DFT results

[HSE06 on r2SCAN geometries] amorphous InGaZnO4 of low density (4.75 g/cm³), O atom (bonded to 1 In, 1 Ga and 1 Zn at 1.86 to 2.15 Å), defect-free, quenched sample 1 (remark: such values missed their lab check; a learned potential made the glass): quadrupole coupling C_Q of ¹⁷O = -2.27 MHz
[r2SCAN+rVV10] clean Mo(110), reaction MoCl5 → MoCl4* + Cl* at a full inhibitor layer of benzenethiol (bound by PhSH → C6H5* + S* + ½ H2; 2.0 per nm²), surface cell area 1.54 nm² (remark: not checked against measurements; other bonds change too; the inhibitors move aside, over an unknown barrier): reaction energy (from the separated reactants to the adsorbed products) = -4.06 eV
[HSE06] GaN, W at an interstitial site (W_{i}), charge +3, spin 1/2, about Cs symmetry, nucleus: N with 4 Ga at 1.94 to 2.08 Å and 1 W at 2.48 Å, 2.48 Å from the atom with the most spin: isotropic ¹⁴N hyperfine coupling a = -7.15 MHz, axial ¹⁴N hyperfine coupling b (A∥ = a + 2b) = -1.49 MHz, quadrupole coupling eQVzz/h of ¹⁴N = 0.18 MHz, field-gradient asymmetry η = 0.27, net spin on the atom (in its Voronoi cell) = 0.003 electrons, net s spin on the atom (in its PAW sphere) = -0.003 electrons
[r2SCAN ΔSCF on r2SCAN+rVV10 geometries] (101) face of alpha-cristobalite SiO2 carrying 4.9 hydroxyls per square nanometre as single silanols, C atom (in C12H15HfO; bonded to 3 H and C; one of 2 alike) of the adsorbed product of the step O-Hf(MeCp)2(OMe)* + H2O + H2O → O-Hf(MeCp)2(OH)* + MeOH + H2O (earlier: Hf(MeCp)2Me(OMe) binds at O-H and loses Me as CH4), 0.61 nm⁻² coverage (remark: not checked against measurements; the product may have lower forms): core-level C 1s binding-energy shift (relative to C bonded to 3 H and C in gaseous Hf(MeCp)2Me(OMe)) = 0.25 eV, initial-state part of the C 1s shift (relative to C bonded to 3 H and C in gaseous Hf(MeCp)2Me(OMe)) = 0.76 eV, final-state (screening) part of the C 1s shift (relative to C bonded to 3 H and C in gaseous Hf(MeCp)2Me(OMe)) = -0.51 eV
[LDA] polar orthorhombic ZrO2 (space group Pca2_1) with 3.12% of the cations replaced by Ba and 6.25% by Ta, cell and ions relaxed to zero stress, single Zr29Ta2BaO64 SQS cell (remark: not checked against measurements): computed band gap (counting any defect levels) = 3.33 eV
[binary-encounter-Bethe (BEB) theory on Hartree-Fock orbitals with an ωB97M-V threshold] gaseous C2F3, name: trifluorovinyl radical (remark: not checked against measurements): total electron-impact ionization cross section at 100 eV = 5.73 Å², total electron-impact ionization cross section at 200 eV = 5.29 Å², total electron-impact ionization cross section at 500 eV = 3.51 Å², total electron-impact ionization cross section at 1000 eV = 2.24 Å²
[detailed balance with unit sticking on rev-vdW-DF2] BHCl2 adsorbate on Ru(0001) (remark: this method missed its lab check on binding energies): log10 of the desorption rate constant in s⁻¹ (200 °C) = -5.5, log10 of the desorption rate constant in s⁻¹ (300 °C) = -1.6, log10 of the desorption rate constant in s⁻¹ (400 °C) = 1.1
[r2SCAN] macedonite (PbTiO3), W at an interstitial site (W_{i}) (remark: the spin is unsure; a lower state may be missing; this charge state isn't settled): local moment on the W atom (charge 0, in its PAW sphere) = 1.43 μB
[transition-state theory on r2SCAN+rVV10] fluorosilicate glass (SiOF) with 7 atomic percent fluorine (model composition Si36F8O68), reaction Si-O + H2 → Si-H + H-O of one molecule with one Si-O bond, representative scissile bond of 1.62 Å, attacked Si center 4-fold coordinated by O, departing O 2-fold by Si with a bond angle of 128° (remark: not checked against measurements; the glass is a bond-switching model; may be several orders of magnitude too high; a higher saddle may lie on the way; no tunnelling or back reaction): log10 of the rate constant in s⁻¹ (once the molecule is beside the bond, 25 °C) = -38.9, log10 of the rate per bond in s⁻¹ (in equilibrium with the gas at 1 bar, 25 °C) = -40.0
[RPBE on r2SCAN geometries] Nb4N3 [I4/mmm], dissolved Co, rich limits set by the pure elements or spontaneous vacancies, ignoring other compounds (remark: not checked against measurements): equilibrium activation energy of diffusion as an interstitial, from its most stable site (Nb-rich) = 3.63 eV, equilibrium activation energy of diffusion as an interstitial, from its most stable site (N-rich) = 5.00 eV
[scalar-relativistic MP2] an isolated pair of neutral Na and Pb atoms, lowest electronic state found, relative to the separate atoms (remark: not checked against measurements): interaction energy (0.35 Å apart) = 3746.8 eV, interaction energy (0.4 Å apart) = 2630.6 eV, interaction energy (0.45 Å apart) = 1889.8 eV, interaction energy (0.5 Å apart) = 1379.1 eV, interaction energy (0.6 Å apart) = 770.9 eV, interaction energy (0.7 Å apart) = 459.9 eV
[r2SCAN] molecular O2 trapped interstitially in an amorphous In/Ga/Zn oxide, In:Ga:Zn = 2:1:1 (remark: a learned potential made the glass; not checked against measurements, and a related check on crystals missed): standard deviation over sites beside voids of the effective correlation energy U = 0.48 eV
[HSE06 (partly with r2SCAN force constants) + T-matrix] wurtzite AlN [P63mc], Sr on Al's site, charge -1 (remark: not checked against measurements; the defect's scattering is probably a little low; a weak resonance can come from the cell's size): resonant phonon-scattering frequency = 3.2 THz
[optB88-vdW//r2SCAN+rVV10] a-Si3N4 with an areal density of 4.3 per nm² for NH2 and 4.3 per nm² for NH, reaction [C6H5O]* + MoO2Cl2 → Cl* + [C6H5O]MoO2Cl at a full inhibitor layer of phenol (bound by phenol → C6H5O* + H*; 1.7 per nm²), less one molecule per cell,, surface cell area 1.16 nm² (remark: not checked against measurements; its edge-sharing tetrahedra may be unusually reactive; one patch of a glass that a learned potential made; the slab has a lower form): transition-state energy (relative to the separated reactants) = 0.50 eV, activation barrier (from the adsorbed state) = 1.98 eV, reaction energy (from the separated reactants to the adsorbed products) = -0.60 eV, reaction energy (from the separated reactants to the separated products) = 0.35 eV
[scalar-relativistic r2SCAN] an isolated pair of neutral Ag and Sb atoms, lowest electronic state found, the interaction energy over the bare nuclei's repulsion (remark: not checked against measurements): screening function (2.4 Å apart) = -0.000110
[scalar-relativistic Hartree-Fock] isolated system of one neutral hydrogen atom and one neutral cobalt atom, zero of energy at infinitely separated atoms, lowest electronic state obtained (remark: not checked against measurements): interaction energy (0.25 Å apart) = 399.3 eV, interaction energy (0.3 Å apart) = 259.2 eV, interaction energy (0.35 Å apart) = 173.7 eV, interaction energy (0.4 Å apart) = 119.5 eV, interaction energy (0.45 Å apart) = 84.39 eV, interaction energy (0.5 Å apart) = 61.01 eV
[LDA] Mg-Zr co-doped wurtzite AlN with 4.17% Mg and 4.17% Zr on the cation sites, stress-free, single Al44Mg2Zr2N48 special quasirandom structure, collective polarization reversal through the hexagonal-BN-like intermediate (remark: the same calculation in r2SCAN+rVV10 missed its lab check; real films switch at far lower fields): intrinsic coercive field from the path's steepest slope (forward) = 22.9 MV/cm, intrinsic coercive field from the path's steepest slope (backward) = 22.8 MV/cm
[harmonic transition-state theory on rev-vdW-DF2] AlBr2Cl* ⟶ AlBrCl* + Br* at the Al-terminated (110) facet of γ-phase TiAl (remark: this method missed its lab check on barriers): log10 of the forward rate constant in s⁻¹ (200 °C) = 11.3, log10 of the forward rate constant in s⁻¹ (300 °C) = 11.6, log10 of the forward rate constant in s⁻¹ (400 °C) = 11.7, log10 of the backward rate constant in s⁻¹ (300 °C, per site at unit coverages) = 11.7, log10 of the reaction probability per collision from the gas (300 °C) = 0.0
[HSE06 on r2SCAN+rVV10 geometries] antipolar orthorhombic (Pbca) ZrO2 with Sc on 6.25% of the cation sites and compensating vacancies on 1.56% of the O sites, clamped to the polar phase's (111) plane at +1% biaxial strain, in its own lowest orientation, one quasi-random Zr30Sc2O63 cell (remark: not checked against measurements): computed band gap (counting any defect levels) = 5.04 eV
[harmonic transition-state theory on optB88-vdW//rev-vdW-DF2] Ni(CO)* dissociation to Ni* + CO* over Al/Ni-terminated NiAl(110) (remark: the same calculation in rev-vdW-DF2 missed its lab check on barriers): log10 of the forward rate constant in s⁻¹ (200 °C) = 4.5, log10 of the forward rate constant in s⁻¹ (300 °C) = 5.9, log10 of the forward rate constant in s⁻¹ (400 °C) = 6.8, log10 of the backward rate constant in s⁻¹ (300 °C, per site at unit coverages) = 10.3
[r2SCAN-D4//ωB97X-D3(BJ)] dissociation of RuCl(CO)3 into Ru(CO)3 and Cl in the gas phase (remark: not checked against measurements): bond dissociation energy at 0 K = 3.49 eV
[LC-ωPBE-D3(BJ)/SMD//B3LYP-D4] OH⁻-induced splitting of MoO2(OH)-OMoO2OH (MoO3 model cluster) at its Mo–O bond under aqueous conditions, hydrolytic pathway, 1 M etchant, 3 added explicit waters (remark: this method missed its lab check; the change with temperature is unreliable; the metal has fewer neighbors than in many solids, so may react far more easily than its film; the metal may hold too few waters; ωB97M-V's barriers on metals are below measured ones; forms with a further bridge, which can be much lower, were left out): log10 of the Eyring rate per bond in s⁻¹ (80 °C, 1 mol/L of etchant) = 9.1
[B2GP-PLYP-D3(BJ)//ωB97X-D3(BJ)] gas-phase dissociative ionization e⁻ + WCl5(OiPr) → WCl4(OiPr) + Cl⁺ + 2 e⁻ (remark: not checked against measurements): thermochemical threshold energy at 0 K = 15.40 eV
[r2SCAN] Al7BN8 [Cm], Y on B's site, an ordered alloy (remark: this charge state isn't settled): distance from the Y atom to its nearest neighbour, N (charge -2) = 2.16 Å, displacement of the Y atom from the lattice site (charge -2) = 0.17 Å